Calculated properties

| formula | space group | theory | D(E) averaged from about 0.2 eV below to about 0.2 eV above EF [states/eV per atom] | Voigt–Reuss–Hill shear modulus [GPa] | VRH Young's modulus [GPa] | stiffness matrix element C11 [GPa] | stiffness matrix element C12 [GPa] | stiffness matrix element C13 [GPa] |
|---|---|---|---|---|---|---|---|---|
| TiRu₄Ge₃ | I4/mmm, #139 | PBEsol | 0.138 | 82.71 | 222.8 | 367.1 | 206.7 | 153.8 |